First-principles data

r2SCAN+U predicts that tetragonal CaNiCoF6 (P42nm, #102) (temp. 300 K) has an a-axis lattice thermal conductivity of 3.5 W/(m·K), a lattice thermal conductivity along [010] of 3.5 W/(m·K) and a lattice thermal conductivity along the c axis of 5.0 W/(m·K).
r²SCAN predicts that orthorhombic PtGeSe (Pca21, #29) (temp. 600 K) has a lattice thermal conductivity κ_L of 7.3 W/(m·K), a monoisotopic lattice thermal conductivity of 7.4 W/(m·K), a phonon thermal conductivity κ_ph in grains of size 100 nm of 4.5 W/(m·K), a lattice thermal diffusivity α_L of 3.3 mm²/s, an isochoric volumetric heat capacity of 2.19 MJ/(m³ K) and an anharmonic phonon line width in % of frequency (heat-capacity-weighted average) of 0.75.